Mg6CdZnO8 (P4/mmm) by r²SCAN → phonon contribution to the Helmholtz free energy (T = 50 K) 64 meV per atom, phonon contribution to the Helmholtz free energy (T = 100 K) 63 meV per atom, phonon contribution to the Helmholtz free energy (T = 200 K) 57 meV per atom, phonon contribution to the Helmholtz free energy (T = 298 K) 42 meV per atom, phonon contribution to the Helmholtz free energy (T = 600 K) -38 meV per atom, phonon contribution to the Helmholtz free energy (T = 1000 K) -201 meV per atom